First-principles data

Q: What does transition-state theory on optB88-vdW//r2SCAN+rVV10 (no better than guessing on published processes) give for the initial uptake of tetrakis(dimethylamido)zirconium with no inhibitor on pair of bare Co(0001) and, as its reference, amorphous SiO2 with 4.1 OH/nm² (precursor at 10 Pa) (remark: r2SCAN+rVV10 missed its lab check on sticking probabilities; first steps on ideal surfaces, not a film's selectivity; one patch of a glass that a learned potential made; the slab has a lower form; this approach missed its lab check on selectivity; uptake on Co(0001) may be too high; uptake on SiO2 may be too high)?
A: The log10 of the ratio of the uptake rate on Co(0001) to that on SiO2 at 150 °C is 0.0, the log10 of the ratio of the uptake rate on Co(0001) to that on SiO2 at 250 °C is 0.0 and the log10 of the ratio of the uptake rate on Co(0001) to that on SiO2 at 350 °C is 0.0.